Calculated properties

| compound | space group | system | method | remark | result |
|---|---|---|---|---|---|
| orthorhombic LaCrS3 | Pnma | P atom occupying a S lattice site (P(S)) (next to 2 Cr), 1 of 24 replaced | r2SCAN meta-GGA | - | substitutional energy 2.12 eV |
| cubic CuBC4N4 | P-43m | Al atom occupying a N lattice site (Al(N)), 1 of 16 replaced | DFT-LDA | doubtful: it includes the strain energy of another functional's geometry | substitutional energy 5.24 eV |
| hexagonal ZrNiGe | P63mc | (10-10)-oriented surface, 3.5 Å slab | DFT (PBEsol) | - | surface energy γ 2.26 J/m² |
| hexagonal Sc3RhAl3Si2 | P-62m | (10-10)-oriented surface, 5.7 Å slab | r2SCAN meta-GGA | - | E_vac − E_F 3.58 eV |